Computed values

tetragonal ordered BaS0.8Te0.2 (space group I4/m) / PET-OMAD-S (machine-learned potential) / volume 33.9 Å³/atom
Pt2In3, slab cut parallel to the (0001) plane, roughly 11 Å in thickness, outermost In sites occupied by Zn / WC / density of states within about 0.2 eV of the Fermi level 0.406 states/eV per atom
monoclinic Tl3SCl (space group C2/m), lead dopant on a thallium site (next to 3 S), 1 out of 18 / DFT-HSE06 (remark: doubtful: it includes the strain energy of another functional's geometry) / substitution energy 0.44 eV
triclinic Rh6Bi3Te8Se (space group P1), dopants on nearby sites / DFT-HSE06 / calculated gap between filled and empty levels 0.094 eV
RbCdInCl6 (space group P312) / DFT-r2SCAN / energy of formation -1.62 eV/atom
tetragonal V3Rh2 (space group I4/mmm) / DFT-r2SCAN / lattice constant a 2.943 Å / lattice constant c 15.58 Å / density 8.830 g/cm³ / mean distance to the nearest neighbour 2.520 Å / shortest distance between two atoms 2.510 Å
tetragonal Pt2CuIn (space group I4/mmm), neutral copper monovacancy, pure-element reservoirs, 32-atom supercell / DFT-PBEsol / defect formation energy 0.82 eV
rhombohedral KLaIn2Cl6 (space group R3), bromine dopant on a chlorine site (site 2 of 2), 1 out of 18 / DFT-PBEsol / substitution energy 0.33 eV
rhombohedral ZrTa2Ir2Ga2 (space group R-3m), (10-11) face, t_film = 11.1 Å / r²SCAN+SOC / density of states within about 0.2 eV of the Fermi level 0.652 states/eV per atom
SrAg4 (space group I4/mmm), (100) surface, 8.6 Å film / DFT (LDA) (remark: doubtful: it includes the strain energy of another functional's geometry) / surface energy 0.87 J/m2
monoclinic Ba3Mg2As4 (space group C2/m), (010) face, t_film = 6.8 Å / DFT-PBEsol (remark: doubtful: the gap is so narrow that the bands may be crossed or inverted) / calculated smallest direct gap 0.088 eV
rhombohedral Zr3N2 (space group R3m) / DFT-r2SCAN / lattice constant a 3.242 Å / lattice constant c 24.05 Å / density 6.867 g/cm³ / mean distance to the nearest neighbour 2.267 Å / shortest distance between two atoms 2.248 Å
D022 NbPd3, strontium dopant on a niobium site, 1 out of 9 / HSE12s / density of states within about 0.4 eV of the Fermi level 0.343 states/eV per atom
monoclinic Ca2LaYAl4Si4 (space group C2/m) / HISS / calculated band gap 0.00 eV
Ti5O2, slab cut parallel to the (001) plane, roughly 8 Å in thickness, outermost Ti sites occupied by Zr / DFT-PBEsol / work function 3.08 eV
tetragonal TiIrGa5 (space group P4/mmm) / DFT-HSE06 / bulk modulus 124 GPa
RhCoZnAl (space group F-43m), (110) surface, 4.1 Å film / PBEsol+SOC (remark: doubtful: it includes the strain energy of another functional's geometry) / surface energy 2.17 J/m2
hexagonal AuCu2Sn3 (space group P63/mmc), neutral gold monovacancy, periodic cell with 36 atoms / rSCAN / density of states within about 0.4 eV of the Fermi level 0.329 states/eV per atom
trigonal InAl5N5As (space group P3m1), lead dopant on an indium site, 1 out of 4 / DFT (LDA) / density of states within about 0.4 eV of the Fermi level 0.098 states/eV per atom
trigonal MgZn5Se4Te2 (space group P31m), (10-10) face, t_film = 12.4 Å / TM / ionization energy 5.68 eV
orthorhombic Zr3AlN (space group Cmcm) / vdW-DF-cx / density of states within about 0.4 eV of the Fermi level 0.622 states/eV per atom
rhombohedral In5N3As2 (space group R-3m), (11-20) face, t_film = 5.2 Å / DFT-HSE06 / calculated smallest direct gap 0.280 eV
L12 Ni3Sn (space group Pm-3m) / LAK / density of states within about 0.4 eV of the Fermi level 0.750 states/eV per atom
orthorhombic CaInClBr2 (space group Cmcm) / SOGGA (remark: doubtful) / mean electron mass 0.52 m_e
3R β-CuCNS (space group R3m), Te substituting for Cu, 1 in 8 / PBEsol0 / calculated gap between filled and empty levels 1.800 eV / net spin moment of the cell 1 μB
cubic Rb2NaRhF6 (space group Fm-3m) / HISS / calculated band gap 5.86 eV
GaAlNP (space group Pmn21), neutral N interstitial, 32-atom cell / DFT-HSE06 (remark: doubtful) / net spin moment of the cell 1 μB / largest spin moment on one atom 0.160 μB
CrB-type SrGe, (001) face, t_film = 18.6 Å / DFT-HSE06 (remark: doubtful: it includes the strain energy of another functional's geometry) / surface energy 0.55 J/m2
ScIBr (space group P21/m), sheet, 3 layers / rVV10 / cleavage energy 0.30 J/m2
tetragonal CaAg2GaS4 (space group I-42m), tellurium dopant on a sulfur site, 1 out of 16 / OFR2 / density of states within about 0.4 eV of the Fermi level 0.227 states/eV per atom
Y3Pd2Ga (space group P4/mmm) / DFT-r2SCAN / lattice constant a 3.498 Å / lattice constant c 10.74 Å
Ta3B4 (space group Immm), Re substituting for Ta (7-fold site), 1 in 15 / r²SCAN+SOC (remark: doubtful: it includes the strain energy of another functional's geometry) / substitution energy 1.70 eV